DFT results

crystal & space group & method & remark & result \\
\hline
YSc4GaN6 & Pmmm & PET-OMAD-S+D3(BJ) (machine-learned potential) & - & G$_{VRH}$ 143.0 GPa; Hill-averaged Young's modulus 347.0 GPa; Poisson's ratio from the Hill-averaged bulk and shear moduli 0.213; polycrystalline P-wave velocity 8.659 km/s; transverse elastic wave velocity in the polycrystal 5.227 km/s; Debye temperature (elastic) 769.7 K \\
tetragonal Zr$_{4}$AgGa intermetallic & I422 & PET-OMat-S (machine-learned potential) & - & G$_{VRH}$ 27.17 GPa; Hill-averaged Young's modulus 74.54 GPa; second-order elastic constant C$_{11}$ 130.4 GPa; second-order elastic constant C$_{12}$ 68.42 GPa; second-order elastic constant C$_{13}$ 85.19 GPa; second-order elastic constant C$_{33}$ 136.8 GPa \\
TaRuC & P-62m & PET-OMAD-S (machine-learned potential) & - & G$_{VRH}$ 121.9 GPa; Hill-averaged Young's modulus 325.2 GPa; second-order elastic constant C$_{11}$ 491.9 GPa; second-order elastic constant C$_{12}$ 202.6 GPa; second-order elastic constant C$_{13}$ 282.4 GPa; second-order elastic constant C$_{33}$ 427.6 GPa \\
monoclinic sodium lithium cadmium oxide (NaLiCdO$_{2}$) & C2/m & MACE-MPA-0 (machine-learned potential) & - & G$_{VRH}$ 25.00 GPa; Hill-averaged Young's modulus 64.67 GPa; Poisson's ratio from the Hill-averaged bulk and shear moduli 0.293; polycrystalline P-wave velocity 4.514 km/s; transverse elastic wave velocity in the polycrystal 2.442 km/s; Debye temperature (elastic) 338.2 K \\
tetragonal Ga$_{5}$P$_{2}$Sb$_{3}$ & I$\bar{4}$m2 & DFT-PBEsol & - & G$_{VRH}$ 36.30 GPa; Hill-averaged Young's modulus 90.99 GPa; second-order elastic constant C$_{11}$ 115.5 GPa; second-order elastic constant C$_{12}$ 25.12 GPa; second-order elastic constant C$_{13}$ 43.87 GPa; second-order elastic constant C$_{33}$ 96.78 GPa \\
Hf4NiCu & P4/mmm & SevenNet-0 (machine-learned potential) & - & G$_{VRH}$ 22.48 GPa; Hill-averaged Young's modulus 63.49 GPa; second-order elastic constant C$_{11}$ 150.4 GPa; second-order elastic constant C$_{12}$ 106.3 GPa; second-order elastic constant C$_{13}$ 105.3 GPa; second-order elastic constant C$_{33}$ 153.1 GPa \\
hexagonal rubidium barium antimonide (RbBaSb) & P6$_{3}$/mmc & DFT (LDA) & - & G$_{VRH}$ 11.54 GPa; Hill-averaged Young's modulus 30.20 GPa; second-order elastic constant C$_{11}$ 50.95 GPa; second-order elastic constant C$_{12}$ 36.64 GPa; second-order elastic constant C$_{13}$ 7.69 GPa; second-order elastic constant C$_{33}$ 40.99 GPa \\
tetragonal magnesium thallium antimonide (MgTlSb) & P4/nmm & DFT-PBEsol & - & G$_{VRH}$ 12.24 GPa; Hill-averaged Young's modulus 32.77 GPa; second-order elastic constant C$_{11}$ 61.64 GPa; second-order elastic constant C$_{12}$ 28.61 GPa; second-order elastic constant C$_{13}$ 19.75 GPa \\
rhombohedral LaBaNO & R3m & MACE-MPA-0 (machine-learned potential) & - & G$_{VRH}$ 41.69 GPa; Hill-averaged Young's modulus 107.5 GPa; second-order elastic constant C$_{11}$ 148.9 GPa; second-order elastic constant C$_{12}$ 54.88 GPa; second-order elastic constant C$_{13}$ 49.29 GPa; second-order elastic constant C$_{33}$ 158.5 GPa \\
tetragonal NiCo$_{2}$In$_{3}$ intermetallic & P4/mmm & HSE12s & doubtful & G$_{VRH}$ 42.15 GPa; Hill-averaged Young's modulus 109.9 GPa; second-order elastic constant C$_{11}$ 136.3 GPa; second-order elastic constant C$_{12}$ 71.06 GPa; second-order elastic constant C$_{13}$ 73.80 GPa; second-order elastic constant C$_{33}$ 128.2 GPa \\
orthorhombic LaPd$_{4}$Cu intermetallic & Cmmm & PET-OMat-S (machine-learned potential) & - & G$_{VRH}$ 45.14 GPa; Hill-averaged Young's modulus 120.2 GPa; Poisson's ratio from the Hill-averaged bulk and shear moduli 0.332; polycrystalline P-wave velocity 4.328 km/s; transverse elastic wave velocity in the polycrystal 2.171 km/s; Debye temperature (elastic) 275.9 K \\
Cs3TaS2Po2 & Fmm2 & DFT-PBEsol & - & G$_{VRH}$ 5.19 GPa; Hill-averaged Young's modulus 13.57 GPa; Poisson's ratio from the Hill-averaged bulk and shear moduli 0.306; polycrystalline P-wave velocity 1.914 km/s; transverse elastic wave velocity in the polycrystal 1.012 km/s \\
hexagonal Ni$_{3}$Ag$_{2}$Bi intermetallic & P$\bar{6}$m2 & SevenNet-0 (machine-learned potential) & - & G$_{VRH}$ 25.12 GPa; Hill-averaged Young's modulus 69.29 GPa; second-order elastic constant C$_{11}$ 138.3 GPa; second-order elastic constant C$_{12}$ 87.66 GPa; second-order elastic constant C$_{13}$ 64.35 GPa; second-order elastic constant C$_{33}$ 153.3 GPa \\
monoclinic Zn$_{3}$MgSe$_{2}$Te$_{2}$ & Pm & PET-OMat-S (machine-learned potential) & - & G$_{VRH}$ 20.53 GPa; Hill-averaged Young's modulus 53.50 GPa; Poisson's ratio from the Hill-averaged bulk and shear moduli 0.303; polycrystalline P-wave velocity 3.897 km/s; transverse elastic wave velocity in the polycrystal 2.071 km/s; Debye temperature (elastic) 228.3 K \\
tetragonal HgK$_{2}$GeSe$_{4}$ & I$\bar{4}$2m & DFT-PBEsol & - & G$_{VRH}$ 11.05 GPa; Hill-averaged Young's modulus 28.59 GPa; second-order elastic constant C$_{11}$ 38.54 GPa; second-order elastic constant C$_{12}$ 13.90 GPa; second-order elastic constant C$_{13}$ 9.60 GPa \\
tetragonal CdMgGe$_{2}$P$_{4}$ & I$\bar{4}$ & PET-OMat-S+D3(BJ) (machine-learned potential) & - & G$_{VRH}$ 34.19 GPa; Hill-averaged Young's modulus 88.31 GPa; second-order elastic constant C$_{11}$ 106.5 GPa; second-order elastic constant C$_{12}$ 55.05 GPa; second-order elastic constant C$_{13}$ 56.26 GPa; second-order elastic constant C$_{33}$ 89.49 GPa \\
CsPbBiF6 & P312 & DFT-PBEsol & - & G$_{VRH}$ 6.35 GPa; Hill-averaged Young's modulus 17.12 GPa; second-order elastic constant C$_{11}$ 41.02 GPa; second-order elastic constant C$_{12}$ 29.86 GPa; second-order elastic constant C$_{13}$ 13.15 GPa \\
Cu3Rh4Ge2 & P-3m1 & MACE-MPA-0 (machine-learned potential) & - & G$_{VRH}$ 60.03 GPa; Hill-averaged Young's modulus 162.6 GPa; second-order elastic constant C$_{11}$ 303.5 GPa; second-order elastic constant C$_{12}$ 160.8 GPa; second-order elastic constant C$_{13}$ 128.0 GPa; second-order elastic constant C$_{33}$ 246.6 GPa \\
tetragonal BaNi$_{2}$Ga$_{2}$ intermetallic & I4/mmm & SevenNet-0 (machine-learned potential) & - & G$_{VRH}$ 18.11 GPa; Hill-averaged Young's modulus 49.25 GPa; second-order elastic constant C$_{11}$ 79.96 GPa; second-order elastic constant C$_{12}$ 31.62 GPa; second-order elastic constant C$_{13}$ 63.45 GPa; second-order elastic constant C$_{33}$ 94.71 GPa \\
monoclinic B$_{3}$AlN$_{3}$As & Pm & MACE-MPA-0 (machine-learned potential) & doubtful: it relaxed to a cell whose proportions differ from the given one's by over 8% & G$_{VRH}$ 49.59 GPa; Hill-averaged Young's modulus 130.4 GPa; maximum zone-centre vibrational frequency of the computational cell 918.9 cm⁻¹; Poisson's ratio from the Hill-averaged bulk and shear moduli 0.315; polycrystalline P-wave velocity 7.345 km/s; transverse elastic wave velocity in the polycrystal 3.816 km/s \\
hexagonal AgF$_{2}$H & P6$_{3}$/mmc & PET-MAD-S 1.6 (machine-learned potential) & - & G$_{VRH}$ 3.23 GPa; Hill-averaged Young's modulus 9.46 GPa; second-order elastic constant C$_{11}$ 46.36 GPa; second-order elastic constant C$_{12}$ 40.20 GPa; second-order elastic constant C$_{13}$ 52.93 GPa; second-order elastic constant C$_{33}$ 88.78 GPa \\
BaYAgSe3 & Cmcm & PET-OMAD-S (machine-learned potential) & - & G$_{VRH}$ 22.76 GPa; Hill-averaged Young's modulus 58.62 GPa; Poisson's ratio from the Hill-averaged bulk and shear moduli 0.288; polycrystalline P-wave velocity 3.546 km/s; transverse elastic wave velocity in the polycrystal 1.935 km/s; Debye temperature (elastic) 216.9 K \\
orthorhombic titanium vanadium tantalum carbide (TiV$_{2}$TaC$_{4}$) & Pmm2 & PET-OMAD-S (machine-learned potential) & - & G$_{VRH}$ 166.6 GPa; Hill-averaged Young's modulus 417.2 GPa; Poisson's ratio from the Hill-averaged bulk and shear moduli 0.252; polycrystalline P-wave velocity 7.844 km/s; transverse elastic wave velocity in the polycrystal 4.514 km/s; Debye temperature (elastic) 701.8 K \\
hexagonal TiRhGa intermetallic & P6$_{3}$/mmc & PET-OMAD-S (machine-learned potential) & - & G$_{VRH}$ 30.20 GPa; Hill-averaged Young's modulus 85.42 GPa; second-order elastic constant C$_{11}$ 271.3 GPa; second-order elastic constant C$_{12}$ 153.2 GPa; second-order elastic constant C$_{13}$ 96.13 GPa; second-order elastic constant C$_{33}$ 266.9 GPa \\